DFT results

Q: What does transition-state theory on r2SCAN+rVV10 give for the reaction RuO4 → RuO3* + O* on clean Ir(111) (1.02 nm² supercell, gas pressure 10 Pa) (remark: this method missed its lab check on sticking probabilities; a higher saddle may lie on the way; a lower, reacted state exists; an upper limit; no saddle was found)?
A: The log10 of net reaction events per site per second at 150 °C, disregarding competing reactions is 4.3, the log10 of net reaction events per site per second at 250 °C, disregarding competing reactions is 4.3, the log10 of net reaction events per site per second at 350 °C, disregarding competing reactions is 4.2 and the log10 of net reaction events per site per second at 450 °C, disregarding competing reactions is 4.2.

Q: What does PBE0-D3(BJ)//ωB97X-D3(BJ) give for the gas-phase dissociative electron attachment e⁻ + BaMe2 → BaMe + CH3⁻ (remark: not checked against measurements)?
A: The thermochemical threshold at 0 K is 2.04 eV.

Task: estimate the PBE0-D3(BJ) on r2SCAN+rVV10 geometries result for the reaction Ti-O + NH3 → Ti-NH2 + H-O of one molecule with one Ti-O bond in TiO2 (amorphous) (a single typical 2.02 Å bond between the attacked Ti (bound to 6 O) and the leaving O (bound to 3 Ti, angles to the bond 109° and 129°)) (remark: not checked against measurements; a learned potential made the glass; other bonds change too; the search is unsure in glasses with a metal).
Answer: encounter complex energy relative to the infinitely separated molecule and glass 1.44 eV

Task: estimate the transition-state theory on rev-vdW-DF2//r2SCAN+rVV10 result for the reaction O-H* + AlBr3 → O-AlBr2* + HBr (first ligand exchange) on hydroxyl-terminated α-Al2O3(0001), 15.3 bridging OH per nm² (1.37 nm² simulation cell) (remark: r2SCAN+rVV10 missed its lab check on barriers; the products lie above the transition state).
Answer: log₁₀ of the first-order rate constant for reaction from the adsorbed state, in s⁻¹, at 100 °C 0.3, log₁₀ of the first-order rate constant for reaction from the adsorbed state, in s⁻¹, at 200 °C 3.0, log₁₀ of the first-order rate constant for reaction from the adsorbed state, in s⁻¹, at 300 °C 4.8 and log₁₀ of the first-order rate constant for reaction from the adsorbed state, in s⁻¹, at 400 °C 6.1

Task: estimate the r2SCAN+rVV10 on rescaled rev-vdW-DF2 geometries result for substitutional P at the Ti site 2.8 Å below the Si/Ti-terminated C54-TiSi2(131) surface (P relaxes to an off-site position, axes chosen so that a < b < c) (remark: the same calculation in rev-vdW-DF2 missed its lab check on pure metals; metastable, as a structure with a displaced host atom lies lower).
Answer: ΔE_sub (P from PH3(g) − 3/2 H2(g), Ti to Ti(s)) 3.58 eV and seg. energy (ref. like site at depth 4.6 Å, negative favors this site) -0.30 eV

Task: estimate the HSE06 result for interstitial H next to interstitial O in beta-Si3N4 (space group P63/m) (net spin 1 μB at charge -2 and 0 μB at charge -3, in a metastable form at charge -3) (remark: one charge is never the lowest (negative U); the pair isn't bound at some charges; from an extrapolated curve; such values missed their lab check).
Answer: reorganisation energy λ for q = -3, starting at the q = -2 equilibrium geometry 1.58 eV and Huang–Rhys S of the final charge state -3 after a vertical transition at the geometry of charge state -2 29

Q: What does HSE06 give for H_i point defect near the interface of a-Al2O3 on a-InGa3Zn2O8 (host a-Al2O3, depth from interface 2: 5.7 Å, bonded neighbors: 1 O at q = +1, 2 Al at q = -1) (remark: one site in one model)?
A: The net spin magnetic moment in charge state 0 is 1 μ_B, the intrinsic atomic orbital (IAO) partial charge of H in charge state 0 is 0.07 e and the largest atomic Hirshfeld spin population, on H, charge state 0 is 0.62 μ_B.

Task: estimate the r2SCAN on HSE06 geometries result for the C–P complex (C_O–P_Si) in low quartz (silicon dioxide) (charge +1, spin 1, about C1 symmetry, nucleus: O with 1 P at 1.53 Å and 1 Si at 1.68 Å, 2.65 Å from the atom with the most spin).
Answer: electric quadrupole interaction constant eQV_zz/h of O-17 -6.86 MHz and N↑ − N↓ in the atom's Voronoi cell 0.039 electrons

Task: estimate the r2SCAN+rVV10 result for a loss peak (mostly the O-H stretch of hydrogen-bonded OH bonded to two Hf) in the infrared difference spectrum (after less before, reacting groups only, field normal to the surface, 20 cm-1 line width) of the step O-H* + WF6 → O-WF5* + HF on hydroxylated (-111) face of monoclinic-phase HfO2 with singly coordinated OH at 2.3 nm⁻² and bridging OH at 2.3 nm⁻² (slab model with a cell area of 1.3 nm²) (remark: such values missed their lab check in r2SCAN+rVV10; the product may have lower forms).
Answer: wave number (harmonic) 3110 cm-1

Q: What does optB88-vdW//rev-vdW-DF2 give for CH3CH* → CH3* + CH* on Al-terminated γ-TiAl(110) (remark: the same calculation in rev-vdW-DF2 missed its lab check)?
A: The activation energy from the adsorbed reactant is 1.38 eV.

Task: estimate the PBE0-D3(BJ) result for the gas-phase reaction Bi(NMe2)3 → BiH(NMe2)2 + MeN=CH2 (remark: not checked against measurements).
Answer: Δ‡H at 298 K (one step) 189.1 kJ mol⁻¹ and ΔS‡ (298 K, 1 bar), one step 3 J/(mol K)

Task: estimate the HSE06-D3(BJ)//r2SCAN+rVV10 result for the etch reaction AlF3(s) + C2H6(g) → AlF2(C2H5)(g) + HF(g) of bulk AlF3 (space group R-3c) (remark: only r2SCAN+rVV10 has a lab check's verdict).
Answer: total reaction energy per atom removed 4.87 eV

Q: What does CCSD(T)//PBE0-D3(BJ) give for the gas-phase reaction Si(OEt)4 + H2S → Si(OEt)3(SH) + EtOH (remark: not checked against measurements; the barrier from the reactants' complex may be much higher)?
A: The ΔH^‡ at 298 K for one step, referenced to isolated reactants is 127.8 kJ mol⁻¹.

Q: What does r2SCAN give for an In atom (bonded to 5 O and 1 H; to 5 O without the defect; 2.04 Å from the defect) at interstitial H (charge -1; as H on metal; nearest metals In at 1.9 Å, In at 2.0 Å, In at 3.6 Å, In at 3.7 Å and In at 3.7 Å) in amorphous InGaZnO4 of low density (5.53 g/cm³) (remark: not checked against measurements; a learned potential made the glass; usually not the lowest form at this charge; without the cell's charged background, about 0.2 eV higher per unit of positive charge; with the core hole its sign may differ)?
A: The initial-state In 1s core-level shift (CLS) from the mean In binding energy in the defect-free film is 0.10 eV and the change in the atom's initial-state In 1s binding energy on introducing the defect is -0.25 eV.

Q: What does r2SCAN give for a freestanding [111]-oriented nanowire, 0.79 nm in diameter, of titanium mononitride (space group Fm-3m) (38 atoms per unit cell, composition Ti19N19, T = 300 K, transport along the wire axis, projected onto atomic spheres) (remark: magnetic here, unlike the bulk, perhaps spuriously; very sensitive to the Fermi level; the k-mesh may miscount a channel)?
A: The ballistic conductance projected onto the under-coordinated atoms, normalised to the total is 82.0 %.

Task: estimate the PBE0-D3(BJ)//ωB97X-D3(BJ) result for the gas-phase dissociative ionization e⁻ + V(NMe2)4 → V(NMe2)3 + NMe2⁺ + 2 e⁻ (remark: not checked against measurements; a ground state's spin is unsure; the ion is taken intact, though it has a lower isomer).
Answer: thermochemical threshold at 0 K 11.57 eV

Q: What does ωB97M-V//ωB97X-D3(BJ) give for the gas-phase dissociation Y(SiH3)Cl2⁺ → YCl2 + SiH3⁺ (remark: not checked against measurements)?
A: The dissociation energy at 0 K is 2.21 eV.

Task: estimate the ωB97M-V//ωB97X-D3(BJ) result for the gas-phase dissociation Rh(Me-amd)(cod)⁻ → Rh(Me-amd)⁻ + cod (Me-amd: N,N'-dimethylacetamidinato, cod: 1,5-cyclooctadiene) (remark: not checked against measurements; a ground state's spin is unsure; the ion is at best metastable).
Answer: dissociation energy at 0 K 2.97 eV

Q: What does B2GP-PLYP-D3(BJ)//ωB97X-D3(BJ) give for gaseous ZnMe(OtBu) (name: (tert-butoxo)(methyl)zinc) (remark: not checked against measurements)?
A: The vertical ionization energy is 9.22 eV and the adiabatic ionization energy is 8.80 eV.

Task: estimate the CCSD(T)//ωB97X-D3(BJ) result for gaseous SiMe3Br (name: bromotrimethylsilane) (remark: not checked against measurements).
Answer: vertical ionization energy 10.19 eV and adiabatic ionization energy 9.81 eV

Task: estimate the HSE06 on r2SCAN geometries result for an O atom (of a hydroxyl; neighbours In at 2.22 Å (which has 6 O), In at 2.26 Å (6 O), In at 2.60 Å (7 O); H at 0.975 Å; 0.97 Å from the defect) at interstitial H (charge +1; as a hydroxyl; nearest metals In at 2.6 Å, In at 2.7 Å, In at 2.8 Å, Ga at 2.9 Å and In at 3.5 Å) in non-crystalline In-Ga oxide of metal composition In:Ga = 3:1 (remark: such values missed their lab check; a learned potential made the glass).
Answer: electric quadrupole coupling constant C_Q of the O-17 nucleus -5.65 MHz and electric field gradient asymmetry parameter 0.05

Q: What does harmonic transition-state theory on RPBE//rev-vdW-DF2 give for Ru(CO)2* → Ru(CO)* + CO* on Ru(0001) precovered with 3.9 N atoms/nm² (periodic surface cell of 1.02 square nanometres) (remark: the barrier may be too high, as the path starts above the reactants' lowest state; the search may have missed a lower arrangement of the layer)?
A: The base-10 logarithm of the forward reaction rate constant in s⁻¹ at 200 °C is 4.2, the base-10 logarithm of the forward reaction rate constant in s⁻¹ at 300 °C is 5.6, the base-10 logarithm of the forward reaction rate constant in s⁻¹ at 400 °C is 6.6 and the base-10 logarithm of the per-site reverse rate constant in s⁻¹ at 300 °C and unit coverages is 7.7.

Task: estimate the PBE0-D3(BJ)/SMD//B3LYP-D4 result for the aqueous cleavage of the Si-O bond of Si(CH3)3-OSi(OH)3 (a cluster model of a silylated oxide or low-k film) by water (helped by ethylenediamine) (with 3 extra explicit water molecules and 1 M etchant, via an associative route) (remark: this method missed its lab check; the change with temperature is unreliable).
Answer: log10 of the pseudo-first-order Eyring rate constant per bond in s⁻¹ at 80 °C and 1 mol/L etchant -2.0

Q: What does HSE06 give for Au_i migration in 4H-silicon carbide (space group P6_3mc) (path: the lowest for long-range travel within one plane, charge +1) (remark: a rival form or path lies close; not checked against measurements)?
A: The pressure derivative of the migration barrier, dE_m/dP is 2.7 Å³, the ∂Em/∂ε_biax in the (001) plane, tensile strain positive is -172 meV/%, the lowest (signed) strain coefficient of the migration energy among orientations, under uniaxial tension along [100] is -127 meV/% and the largest (most positive) strain coefficient of the migration energy among orientations, under uniaxial tension along [100] is 30 meV/%.

Task: estimate the LDA result for tetragonal (P42/nmc) HfO2:Ca with Ca at a cation-site fraction of 9.38% and compensating V_O at an O-site fraction of 4.69% (unstressed, disorder represented by a single Hf29Ca3O61 quasirandom cell) (remark: the same calculation in r2SCAN+rVV10 missed its lab check; the tetragonal cell is distorted, and is tetragonal only on average; the cell is held, and may deform if free; nearer to cubic than to tetragonal).
Answer: mean static dielectric constant at fixed strain 25.9, smallest principal component of the clamped static dielectric tensor 22.2, intermediate principal value of the clamped static dielectric tensor 25.3 and largest principal static εr at constant strain 30.1

Task: estimate the a mean-field microkinetic model on r2SCAN+rVV10//rev-vdW-DF2 (worse than guessing on published processes) result for the MoO2(acac)2/H2O thermal ALD process for Mo on Mo(110) (doses: 10 Pa for 2 s then 100 Pa for 10 s, with 5 s purges, acac: acetylacetonate) (remark: this model missed its lab check; the model has no sink for the precursor's carbon, so any that stays limits growth; saturation is unsure, as dense layers rebuild the surface; no growth of Mo, with solid C favoured; that may be false, as this functional puts deposition too far uphill).
Answer: net Mo GPC at 100 °C 0.00 atoms/nm² and net Mo GPC at 200 °C 0.00 atoms/nm²

Task: estimate the r2SCAN result for a substitutional La impurity at the Al site (La_Al) in CuAu-I Ga0.5Al0.5As (ordered alloy) (remark: this charge state isn't settled).
Answer: dNN(La–As) at q = 0 2.77 Å and La displacement from the ideal lattice site, charge state 0 1.02 Å

Q: What does r2SCAN + T-matrix and Boltzmann transport give for a substitutional Zr atom (Zr_Si) in silicon (charge q = 0, with off-site relaxation of Zr, n_def = 1×10²⁰ cm⁻³) (remark: this method missed its lab check)?
A: The lattice thermal conductivity at 300 K with defect scattering from the mass difference only is 89.9 W m⁻¹ K⁻¹ and the κ_lat at 300 K with the defect modeled as a pure force-constant perturbation is 80.1 W m⁻¹ K⁻¹.

Task: estimate the r2SCAN+rVV10 result for polar orthorhombic (Pca21) HfO2 with Ba on 3.12% of the cation sites and compensating vacancies on 1.56% of the O sites ((001) layer under equibiaxial strain of 0%, one Hf31BaO63 special quasi-random cell, domain-wall-free switching with interchange of spacer and polar sublayers).
Answer: cell volume per cation at the saddle point 33.87 Å³ and computed bandgap energy (at the transition state) 4.35 eV

Q: What does DD-r2SCAN give for a substitutional Co impurity at the B site (Co_B) in cubic boron arsenide (space group F-43m) (overall spin moment 2 μB when the defect charge is 0, 3 μB when it is -1) (remark: such values missed their lab check)?
A: The vertical emission energy for radiative electron capture at charge state 0 is 1.39 eV, the optical ionization energy (vertical) for electron detrapping from charge -1 is 1.55 eV, the Eem^vert (h⁺ capture, initial q = -1) is 0.33 eV and the vertical absorption energy for exciting a valence band electron to the defect at charge 0 is 0.50 eV.

Q: What does ωB97M-V//ωB97X-D3(BJ) give for the gas-phase dissociation WF5(NHtBu)⁻ → WF4(NHtBu) + F⁻ (remark: not checked against measurements)?
A: The dissociation energy at 0 K is 3.68 eV.

Task: estimate the harmonic transition-state theory on RPBE//rev-vdW-DF2 result for TiI* -> Ti* + I* on Ti5Si3(0001) terminated by both Si and Ti (remark: its magnetic state may differ from rev-vdW-DF2's; the program warned about an electronic state; the saddle has no imaginary mode on a rigid slab).
Answer: base-10 logarithm of the per-site reverse rate constant in s⁻¹ at 300 °C and unit coverages 9.3